First-principles data

A neutral vacancy on the arsenic sublattice in CdPbAs₂ in I4̄2d (32-atom supercell, referenced to the pure elements) was studied in DFT-r2SCAN, where its E_form equals 0.58 eV.

Within DFT-r2SCAN, a neutral vacancy on the zinc sublattice in SrRuZnP in P4/nmm (32-atom supercell, referenced to the pure elements) (remark: doubtful) is found to have an E_form of 0.35 eV.

A neutral vacancy on the antimony sublattice in Ti₅In₂Sb in I4/mmm (32-atom supercell, referenced to the pure elements) was studied in DFT-HSE06 (remark: doubtful: it includes the strain energy of another functional's geometry), where its E_form equals 5.65 eV.

A neutral P vacancy (site 3 of 3) in In6NP5 in Pmm2 (24-atom cell, from the pure elements) was studied in SevenNet-l3i5 (machine-learned potential), where its E_form equals 2.00 eV.

Within r2SCAN+D3(BJ)-ATM, neutral zirconium on the aluminum site in Zr₃Au₂Al in I4₁/amd (48-atom supercell, referenced to the pure elements) is found to have an E_form of 1.67 eV.

Within DFT (LDA), a neutral vacancy on the aluminum sublattice (site 6 of 6) in InAl₆Sb₇ in R3m (42-atom supercell, referenced to the pure elements) (remark: doubtful: it includes the strain energy of another functional's geometry) is found to have an E_form of 2.92 eV.

Within r2SCAN+SOC, neutral indium on the palladium site (next to 6 Au, 2 In and 4 Pd) in Pd₆Au₅In in Immm (36-atom supercell, referenced to the pure elements) (remark: doubtful: it includes the strain energy of another functional's geometry) is found to have an E_form of -0.39 eV.

A neutral Al vacancy (8-fold site) in HfTiCo2Cu2Al2 in P-4m2 (32-atom cell, from the pure elements) was studied in DFT-PBEsol, where its E_form equals 3.48 eV.

A neutral vacancy on the indium sublattice in ordered In₀.₈Ga₀.₂P in I4̄ (30-atom supercell, referenced to the pure elements) was studied in SevenNet-l3i5 (machine-learned potential), where its E_form equals 2.99 eV.

Within PET-OMat-S (machine-learned potential), a neutral Mg vacancy (site 3 of 3) in Mg6LaCu2 in P4/mmm (72-atom cell, from the pure elements) is found to have an E_form of 1.03 eV.

A neutral vacancy on the strontium sublattice (next to 3 Ag and 2 Pd) in Sr₇Pd₂Ag₂ in Imm2 (33-atom supercell, referenced to the pure elements) was studied in r2SCAN+D3(BJ)-ATM (remark: doubtful: a label or description may not fit the structure that was computed), where its E_form equals 1.27 eV.

Within DFT-PBEsol, neutral potassium on the strontium site in KSrBrI₂ in Cmcm (30-atom supercell, referenced to the pure elements) is found to have an E_form of 3.28 eV.

Within r2SCAN+rVV10, a neutral O vacancy (site 3 of 3) in Cs3MnO3 in P1 (28-atom cell, from the pure elements) (remark: doubtful: it includes the strain energy of another functional's geometry) is found to have an E_form of 4.44 eV.

A neutral Ge vacancy in Ca2SnGeSe4 in P2/m (32-atom cell, from the pure elements) was studied in optB88-vdW, where its E_form equals 1.68 eV.

A neutral vacancy on the tin sublattice in Ni₉InSn₂ in P4/mmm (48-atom supercell, referenced to the pure elements) was studied in PET-OMat-S (machine-learned potential), where its E_form equals 3.24 eV.

A neutral Pd vacancy in Pd3Tl2Se2 in R-3m (28-atom cell, from the pure elements) was studied in DFT-r2SCAN, where its E_form equals 0.65 eV.

A neutral vacancy on the germanium sublattice (site 8 of 15) in ordered Ge₀.₉₃₇₅Si₀.₀₆₂₅ in P1 (supercell of 32 atoms, under germanium-rich conditions) was studied in BEEF-vdW (remark: doubtful: it includes the strain energy of another functional's geometry), where its E_form equals 1.70 eV.

Within r2SCAN+D3(BJ), a neutral Cu interstitial in paraelectric SbSI in Pnma (24-atom cell, from the pure elements) is found to have an E_form of 1.34 eV.

Within SCAN+rVV10, a neutral C interstitial in Y8CP3Se3 in R-3m (30-atom cell, from the pure elements) (remark: doubtful: it includes the strain energy of another functional's geometry) is found to have an E_form of -0.45 eV.

A neutral oxygen interstitial in RbPbSbCl₆ in P312 (27-atom supercell, referenced to the pure elements) was studied in DFT-PBEsol, where its E_form equals 0.31 eV.

Within DFT-r2SCAN, a neutral vacancy on the platinum sublattice (3-fold site) in Pt₂S₃ in R3̄m (supercell of 40 atoms, under platinum-rich conditions) (remark: doubtful: it includes the strain energy of another functional's geometry) is found to have an E_form of 2.47 eV.

A neutral vacancy on the indium sublattice (site 2 of 3) in In₃PAs₂ in P2₁ (24-atom supercell, referenced to the pure elements) was studied in DFT-r2SCAN, where its E_form equals 4.25 eV.

Within MACE-MPA-0+D3(BJ) (machine-learned potential), a neutral vacancy on the selenium sublattice (site 2 of 4) in Na₂B₂Se₇ in P1̄ (44-atom supercell, referenced to the pure elements) is found to have an E_form of 0.73 eV.

Within rVV10, a neutral S vacancy (next to 1 Mo and 2 W) in W2TiMoS8 in Pmm2 (24-atom cell, from the pure elements) is found to have an E_form of 3.37 eV.

Within r2SCAN+rVV10, a neutral vacancy on the selenium sublattice (site 3 of 3) in ordered W₀.₂₅Mo₀.₇₅Se₀.₇₅Te₁.₂₅ in P1 (24-atom supercell, referenced to the pure elements) is found to have an E_form of 3.51 eV.

Within DFT-HSE06, a neutral vacancy on the zinc sublattice in IrZnGa in P6̄2m (27-atom supercell, referenced to the pure elements) (remark: doubtful: it includes the strain energy of another functional's geometry) is found to have an E_form of 1.75 eV.

A neutral vacancy on the sodium sublattice (site 2 of 2) in Na₂TlInS₄ in P2/m (32-atom supercell, referenced to the pure elements) was studied in DFT-r2SCAN, where its E_form equals 3.50 eV.

Within DFT-r2SCAN, a neutral vacancy on the zinc sublattice (site 2 of 4) in Mg₃IrZn₈ in Cm (36-atom supercell, referenced to the pure elements) is found to have an E_form of 0.77 eV.

Within DFT-PBEsol, a neutral K interstitial in K2P3 in Fddd (40-atom cell, P-rich) is found to have an E_form of 1.97 eV.

Within OFR2, a neutral vacancy on the oxygen sublattice (site 1 of 2) in Ni₂GaGeO₆ in R3 (40-atom supercell, referenced to the pure elements) (remark: doubtful: it includes the strain energy of another functional's geometry) is found to have an E_form of 3.36 eV.

Neutral chromium on the calcium site in Ca₂CrTaO₆ in C2/m (40-atom supercell, referenced to the pure elements) was studied in DFT-r2SCAN (remark: not the ground state), where its E_form equals 4.41 eV.

Within r2SCAN+rVV10, a neutral Cl vacancy in Fr2NaFeCl6 in Fm-3m (30-atom cell, from the pure elements) (remark: doubtful: it includes the strain energy of another functional's geometry) is found to have an E_form of 1.98 eV.